Formula & System & Functional & Remark & Isotropic hyperfine coupling constant A$_{iso}$ of the 183W nucleus with the most spin density, charge state 0 [MHz] \\
\hline
interstitial H defect in the near-interface region of an amorphous HfO$_{2}$/monolayer WS$_{2}$ stack & 0.4 Å into the monolayer WS2 from interface 2, bonded to 1 O at charge +1, bonded to 1 Hf at charge -1 & HSE06+D3(BJ) & one site in one model; this method missed its lab check & 36.1 \\
interstitial H near the interface of amorphous Al2O3 on monolayer WSe2 & 0.4 Å into the monolayer WSe2 from interface 2, bonded to 1 O at charge +1, bonded to 1 Al at charge -1 & HSE06+D3(BJ) & one site in one model; a charge may be bound only by the small cell; this method missed its lab check & 35.5 \\